{"compound": "(101) surface of α-cristobalite SiO₂ with a single-silanol density of 4.9 nm⁻²", "system": "Sb atom (in C10H28GeO2SbSi2; bonded to 2 Si and Ge) of the adsorbed product of the step O-Ge(OEt)3* + Sb(SiMe3)3 → O-Ge(OEt)2(Sb(SiMe3)2)* + SiMe3(OEt) (earlier: Ge(OEt)4 binds at O-H and loses OEt as EtOH), adsorbate coverage of 0.61 per nm²", "method": "r²SCAN+rVV10", "remark": "the product may have lower forms", "shortest Sb–Si bond [Å]": 2.60, "d_max(Sb–Si) [Å]": 2.62, "antimony–germanium bond length [Å]": 2.60, "height above the topmost non-hydrogen atom of the adsorbate-free surface [Å]": 3.7}